Zr2Au (C2/m) by r2SCAN -> ρ_calc 9.98 g/cc, formation energy ΔE_cp relative to the most competing phases -4 meV/atom, atomization energy per atom 5.39 eV atom⁻¹, DOS(E_F) 0.47 per eV per atom
Ac4GaSi3 (Pmm2) by r2SCAN -> ρ_calc 7.53 g/cc, atomization energy per atom 4.51 eV atom⁻¹
Ca2Al2O5 (Ima2) by r²SCAN+rVV10 -> ρ_calc 3.53 g/cc, formation energy ΔE_cp relative to the most competing phases -4 meV/atom, atomization energy per atom 6.27 eV atom⁻¹; vs experiment: density = 3.481 g/cm³ (X-ray density)
delafossite LaCuO2 (R-3m) by r2SCAN -> ρ_calc 5.38 g/cc, formation energy ΔE_cp relative to the most competing phases 19 meV/atom, atomization energy per atom 5.87 eV atom⁻¹
ZnFeF4 (Cmmm) by r²SCAN+U -> ρ_calc 4.60 g/cc, formation energy ΔE_cp relative to the most competing phases 7 meV/atom
Ti9O2N4 (P-3c1) by r2SCAN -> ρ_calc 5.17 g/cc, formation energy ΔE_cp relative to the most competing phases 42 meV/atom, atomization energy per atom 6.31 eV atom⁻¹, DOS(E_F) 0.42 per eV per atom
YNiC (P42/mmc) by r2SCAN -> ρ_calc 5.85 g/cc, formation energy ΔE_cp relative to the most competing phases -36 meV/atom, atomization energy per atom 5.94 eV atom⁻¹, DOS(E_F) 0.36 per eV per atom
Bi2Ge2S5 (Pnma) by r²SCAN+rVV10 -> ρ_calc 5.72 g/cc, formation energy ΔE_cp relative to the most competing phases 54 meV/atom, atomization energy per atom 3.51 eV atom⁻¹